Computed values

orthorhombic aluminum oxide hydroxide (space group Cmc2₁) / r²SCAN / density 3.11 g/cm³ / energy above competing phases 6 meV/atom / cohesive energy 5.39 eV/atom; vs measured: AlO(OH) (diaspore, Pnma): density = 3.4 g/cm³
hexagonal CaRh₃Ga₂ (space group P6/mmm) / PBEsol / magnetic moment 0.00 μB per atom
Ca4Sc7HfZr4AsS23 (space group P1) / r²SCAN / volume 23.7 Å³ per atom
orthorhombic PdAl₁₆Ti₇O₄₀ (space group Pmm2) / HSE06 / volume 10.1 Å³ per atom